First-principles data

According to r2SCAN+rVV10, w-LiI with a 180° domain wall on (10-10) (IDB* zigzag inversion domain boundary, +3% biaxial strain perpendicular to the c axis) has an average bond length of Li in the domain interior of 2.784 Å, an average length of the bonds formed by Li at the domain boundary of 2.786 Å and a mean lithium bond length at the transition state of the moving domain wall of 2.776 Å.